InNi3 (I4/mmm), (100)-oriented surface, 3.8 Å slab
functional: PBEsol
average distance from each atom to its closest neighbor: 2.430 Å
z_max − z_min of the slab's atomic positions: 2.705 Å
shortest nearest-neighbor distance: 2.370 Å